Calculations on a surface Ir atom (bonded to 9 Ir, and to N of the adsorbate; 0.1 Å above the adsorbate-free surface's top heavy atom) beside intact adsorbed HNEt2 on clean Ir(111) (coverage 0.98 per nm²) with RPBE ΔSCF on r2SCAN+rVV10 geometries (remark: its lab check passed, but had no case like this) yield a core-level Ir 4f7/2 binding energy (from the Fermi level, calibrated to one measured line) of 60.65 eV and a core-level Ir 4f7/2 binding-energy shift (relative to the substrate's own line) of -0.15 eV.